formula & space group & functional & remark & formation energy from the elements [eV atom⁻¹] \\
\hline
Pt$_{5}$Ag$_{4}$ & I4/mmm & LAK & doubtful: it includes the strain energy of another functional's geometry & 0.02 \\
CoNi3GeSi3 & R3 & PBEsol & - & -0.47 \\